Compound	Case	Functional	Remark	ε(+2/0) − E<sub>VBM</sub>, 4H-SiC [eV]
O vacancy with added NH near the interface of nitrided SiO2 on the polar faces of 4H-SiC	0.9 Å past interface 1 into nitrided amorphous SiO<sub>2</sub> on the 4H-SiC(0001) Si face	TASK	one site in one model; the passivant doesn't stay bonded at the defect; includes a wider rearrangement of the stack; its rebonding leaves an atom further out short of a bond; the same calculation in HSE06 missed its lab check	0.41